Computed values

Calculations on Cd2Zn2S3Se (P3m1) with r²SCAN yield a V/N of 23 Å³/atom.
With SCAN, we obtain for PbZnS₂ (P4̄m2) (remark: doubtful: it includes the strain energy of another functional's geometry) a formation enthalpy of -0.6 eV per atom.
With optB88-vdW, we obtain for chromium disilicide (P6₄22) (+2.4% uniaxial deformation along [0001]) a me* of 0.85 m_e. Measurements on unstrained CrSi2 (C40, P6222) find an electron mass of 7 m_e (density-of-states, approximate).
Calculations on RuZr₂NbN₄ (Cmmm) with r²SCAN (remark: doubtful: it includes the strain energy of another functional's geometry) yield a formation enthalpy of -1.1 eV per atom.
With r²SCAN, we obtain for ordered Sn₀.₂₅Si₀.₂₅Ge₀.₅ (Cm) ((001) biaxial strain, ε = +2%) a V/N of 25 Å³/atom.
With PBEsol, we obtain for Mg₅Zn₂O₇ (R3̄m) (-0.75% uniaxial deformation along [112̄0]) a lattice parameter c of 51.22 Å, a ρ of 4.590 g/cm^3, an average nearest-neighbor distance ⟨dNN⟩ of 2.099 Å, a distance from magnesium to the closest atom in its first coordination shell of 2.089 Å, a largest Mg–ligand distance in the first coordination shell of 2.118 Å and a mean transverse strain ε_trans of 0.173 %.
With PBE+D3, we obtain for ordered Sn₀.₅Ge₀.₅ (Pmma) (remark: doubtful) a N(E) within ~0.2 eV of EF of 0.105 states/eV per atom.
Calculations on LiCuI₂ (Pmn2₁) with HSEsol yield a computed smallest valence-to-conduction band gap at the same k-point of 3.383 eV.